* brucite (H2MgO2), atomically thin sheet, 1 layer: rVV10 cleaving energy 0.54 J m⁻²
* ZrSSe [P3m1], sheet, 2 layers: rev-vdW-DF2 cleaving energy 0.33 J m⁻²
* α-GeSe [Pnma], atomically thin sheet, 4 layers: rev-vdW-DF2 (remark: doubtful) cleaving energy 0.44 J m⁻²
* InTeI [P2_1/c], atomically thin sheet, 2 layers: PBE+D3(BJ) cleaving energy 0.28 J m⁻²
* Mo2S3Te [P21/m], sheet, 2 layers: PBE+D3(BJ) cleaving energy 0.53 J m⁻²
* CoC2N2S2 [C2/m], atomically thin sheet, 1 layer: rev-vdW-DF2 cleaving energy 0.26 J m⁻²
* rhombohedral Sb2Se3 [R-3m], sheet, 3 layers: PBE+D3(BJ) cleaving energy 0.43 J m⁻²
* α-AgF2 [Pbca], sheet, 1 layer: rev-vdW-DF2 cleaving energy 0.54 J m⁻²
* SnO (tin oxide) [Pmn2_1], atomically thin sheet, 2 layers: optB88-vdW cleaving energy 0.40 J m⁻²
* ordered Sn0.5Ge0.5SSe [Pm], atomically thin sheet, 2 layers: PET-MAD-S 1.6+D3(BJ) (machine-learned potential) cleaving energy 0.36 J m⁻²
* WSTe [R3m], atomically thin sheet, 3 layers: PBE+D3(BJ) cleaving energy 0.86 J m⁻²
* ordered Hf0.75Zr0.25Se2 [P-3m1], atomically thin sheet, 1 layer: PBE+D3(BJ) cleaving energy 0.43 J m⁻²
* CrSBr [Pmmn], atomically thin sheet, 1 layer: r²SCAN+rVV10 cleaving energy 0.24 J m⁻²
* InBr3 (indium bromide) [C2/m], atomically thin sheet, 1 layer: PET-OMat-S+D3(BJ) (machine-learned potential) cleaving energy 0.18 J m⁻²
* Bi2SSeTe [R3m], sheet, 1 layer: PBE+D3(BJ) cleaving energy 0.43 J m⁻²
* ScSb3Se2Te4 [Pm], atomically thin sheet, 2 layers: PET-MAD-S 1.6+D3(BJ) (machine-learned potential) cleaving energy 0.36 J m⁻²
* AlCl3 (aluminum chloride) [C2/m], atomically thin sheet, 2 layers: r²SCAN+D3(BJ) cleaving energy 0.20 J m⁻²
* ordered Sn0.5Ge0.5Se0.75Te0.25 [Pm], atomically thin sheet, 1 layer: rev-vdW-DF2 cleaving energy 0.49 J m⁻²
* BiSb3S3Te3 [Cm], atomically thin sheet, 1 layer: PBE+D3(BJ) cleaving energy 0.45 J m⁻²
* 3R-WS2 [R3m], sheet, 3 layers: PBE+D3(BJ) cleaving energy 0.58 J m⁻²
* HfPtS2Se2 [Pm], atomically thin sheet, 1 layer: r²SCAN+D3(BJ) cleaving energy 0.38 J m⁻²
* PbSnO2 (lead tin oxide) [I-4m2], atomically thin sheet, 1 layer: r²SCAN+rVV10 cleaving energy 0.45 J m⁻²
* Sn2S3Se [Cm], sheet, 1 layer: SevenNet-l3i5+D3(BJ) (machine-learned potential) cleaving energy 0.33 J m⁻²
* BaZrTe6 (barium zirconium telluride) [Amm2], atomically thin sheet, 2 layers: PBE+D3(BJ) (remark: doubtful) cleaving energy 0.47 J m⁻²